First-principles data

tetragonal YFeSi (P4/nmm); vdW-DF-cx; crystallographic density Dx 5.56 g/cm³; signed distance to the hull of all other phases (positive above) -38 meV atom⁻¹; electronic DOS g(EF) 0.91 per eV per atom
monoclinic PdAu8Sc7S16 (C2/m); r2SCANh; computed Eg 0.86 eV
TaNi5 (Cmmm), (001) surface, no spin; r2SCAN; surface energy per unit area 2.66 J/m²
cubic SiAs4Se8 (F-43m); a fit to the RPA's screening (on r2SCAN's bands); screening wavenumber 1.19 Å⁻¹
Ca2HgSe3 (Cc); DD-r2SCANH with spin-orbit coupling; computed Eg 3.07 eV
trigonal LaFeTeO6 (P312); r2SCAN+U; formation enthalpy -2.20 eV per atom
monoclinic Y2GaSn (P2_1/m); r2SCAN+rVV10; formation enthalpy -0.85 eV per atom
KNa3Li12Si4O16 (I4/m), (100) surface; r2SCAN; surface energy per unit area 0.92 J/m²
monoclinic BaAs2Se4 (P2_1/c); the study of doping limits (r2SCAN+rVV10, against HSE06's band edges); n-type dopability limit below the conduction-band minimum (CBM) 0.71 eV; p-type Fermi level limit above Ev 0.19 eV; minimum of the electron and hole doping limits 0.19 eV
monoclinic Li3CrV2O6 (C2/m); r2SCAN+U+rVV10; formation enthalpy -2.46 eV per atom
monoclinic Ca3PbTi4O12 (Pm), face: (1 0 -1); r2SCAN, with faces that a learned potential relaxed and DFT didn't; E_f (5 nm NP, from slabs relaxed by MLIP, not DFT) -3.081 eV per atom
monoclinic LaN2 (C2/c); r2SCAN; mean atomic volume 14.7 Å^3/atom
monoclinic Pr2NiZn (P2_1/m); r2SCAN; crystallographic density Dx 6.94 g/cm³; signed distance to the hull of all other phases (positive above) 17 meV atom⁻¹; electronic DOS g(EF) 0.78 per eV per atom
orthorhombic BaAg3Ga2 (Cmcm); r2SCAN; rigidity modulus 21 GPa; Young's modulus (Y) 57 GPa
high-temperature clinoenstatite (MgSiO3) (C2/c); r2SCAN; hole polaron level above the VBM 2.34 eV; EST (hole) 0.915 eV
trigonal LiGdCu2Sb2 (P3m1); r2SCAN; formation enthalpy -0.64 eV per atom